Calculated properties

Compound  Space group  System  experiment  Method  Remark  Result
GaPd<sub>2</sub>AlSr  #119  lattice fixed to that of SrMgPd<sub>2</sub>Ga  -  GGA-PBEsol  -  N(E) within ~0.2 eV of E<sub>F</sub> 0.493 states/eV per atom; ħω_p (directional average) 5.790 eV; ħω_p,ab 6.553 eV; orientationally averaged ρλ figure of merit 11.34 10⁻¹⁶ Ω m²; resistivity–mean free path product in the basal plane 8.867 10⁻¹⁶ Ω m²
CuCsC<sub>2</sub>  #131  -  -  SevenNet-l3i5+D3(BJ) (machine-learned potential)  -  volume 27.8 Å^3/atom
GaInSc<sub>2</sub>N<sub>4</sub>  #10  +2.4% (001) biaxial strain, out-of-plane dimension fixed  -  HSE06  -  theoretical E<sub>gap</sub> 2.60 eV
Al<sub>3</sub>Ga<sub>2</sub>N<sub>5</sub>  #44  at 15 GPa  -  r²SCAN  -  volume 10.1 Å^3/atom
AgPS<sub>3</sub>  #71  -  -  GGA-PBEsol  doubtful  average high-frequency dielectric constant 6.055; orientationally averaged refractive index in the long-wavelength limit 2.461
NiCoZrSi<sub>2</sub>  #119  -1% [001] uniaxial strain  -  AM05  -  N(E) within ~0.2 eV of E<sub>F</sub> 0.747 states/eV per atom; spin polarization near E<sub>F</sub> 7.53 %; highest spin magnetic moment among all atomic sites 0.265 Bohr magnetons; strain energy per atom 0.673 meV per atom; uniaxial stress (+ tensile, − compressive) -1.735 GPa
AuTiZr<sub>2</sub>  #131  -  -  WC  doubtful: it includes the strain energy of another functional's geometry  E<sub>f</sub> -0.34 eV per atom
Sr2PdPtCd6  Amm2  -  -  r²SCAN  without LO-TO splitting  top zone-centre optical mode 168 cm^-1
tetragonal CHN  -  at 4.5 GPa  -  HSE06+D3  -  volume 10.1 Å^3/atom
TiMgF<sub>6</sub>  #225  -  -  r²SCAN  -  E<sub>f</sub> -3.78 eV per atom
Cs3RbCa4As2Sb2  I4mm  -  -  SevenNet-0+D3(BJ) (machine-learned potential)  -  G<sub>VRH</sub> 6.10 GPa; isotropic Young's modulus in the Voigt–Reuss–Hill (VRH) scheme 16.43 GPa; maximum phonon frequency at Γ (simulation cell) 209.5 cm^-1; mixing enthalpy with respect to P4mm Cs<sub>2</sub>Ca<sub>2</sub>AsSb and P4mm Rb<sub>2</sub>Ca<sub>2</sub>AsSb 1.238 meV per atom; isotropic Poisson ratio (VRH) 0.347; longitudinal sound velocity v<sub>l</sub> (polycrystalline) 2.639 km s⁻¹
CuAl<sub>2</sub>W  #123  lattice fixed to that of WPt<sub>2</sub>Cu  -  GGA-PBEsol  -  N(E) within ~0.2 eV of E<sub>F</sub> 0.532 states/eV per atom
Be<sub>2</sub>FrBO<sub>3</sub>F<sub>2</sub>  #155  (0001) in-plane biaxial strain of +1%  -  r²SCAN  without LO-TO splitting  top zone-centre optical mode 1270 cm^-1
wurtzite ZnS  #186  -1.2% [11-20] uniaxial strain  -  r²SCAN  -  average lateral strain 0.331 %
Mg<sub>2</sub>STe  #160  +3% [1-100]/[0001] shear strain  -  r²SCAN  without LO-TO splitting  top zone-centre optical mode 373 cm^-1
Hf<sub>4</sub>P  #221  -  -  LDA  -  theoretical E<sub>gap</sub> 0.00 eV
InNi<sub>2</sub>F<sub>8</sub>  #12  -  -  r2SCAN+rVV10  not the ground state  net magnetic moment μ 0.45 Bohr magnetons per atom
Sn5GeSi4  Imm2  -  -  AM05  doubtful: the gap is so narrow that the bands may be inverted  harmonic mean of the directional hole effective masses 0.056 m0
A15 Mo3Ge  Pm-3n  -  formation enthalpy = -21 kJ/mol  PET-OMAD-S (machine-learned potential)  -  E<sub>f</sub> -0.21 eV per atom
TiAs<sub>2</sub>O<sub>6</sub>F<sub>2</sub>  #164  -  -  rVV10  without LO-TO splitting  top zone-centre optical mode 955 cm^-1
Ti<sub>5</sub>HfN<sub>6</sub>  #123  -  -  r²SCAN  -  room-temperature resistivity 27.0 μΩ·cm
L12 AlPt<sub>3</sub>  -  (110) in-plane biaxial strain of -1.6%  -  r2SCAN+SOC  -  theoretical E<sub>gap</sub> 0.00 eV
VFe4  I4/mmm  -  -  r²SCAN  doubtful  N(E) within ~0.2 eV of E<sub>F</sub> 0.503 states/eV per atom; spin polarization near E<sub>F</sub> -12.05 %; highest spin magnetic moment among all atomic sites 2.761 Bohr magnetons
CuTiGe  #189  -  -  r²SCAN  -  E<sub>f</sub> -0.44 eV per atom